Simulation summary

Pb3TeO4I2 (C2), neutral Pb vacancy (site 3 of 3), 30-atom cell by HSE -> computed widest DOS gap near the Fermi level E_F 2.712 eV, computed occupied-unoccupied gap 0.000 eV
ScZrP₂ (R3̄m), (112̄0) face, 7.4 Å thick by HSE (remark: doubtful: it includes the strain energy of another functional's geometry) -> surface formation energy 1.7 J m-2
Ge₄SiC (I4̄m2), Siᵢ× defect, 30-atom supercell by GFN1-xTB (tight binding) -> near-Fermi-level density of states (DOS, window half-width ≈ 0.4 eV) 0.063 states/eV per atom
Mn3Ge (Pm-3m), (311) surface, 4.3 Å film by GGA-PBEsol (remark: doubtful) -> work function φ 4.3 eV